Simulation summary

In2AlGaNSb3 (No. 25) / r2SCAN / mean interatomic distance between gallium and its 2 nearest neighbouring atoms 2.271 angstrom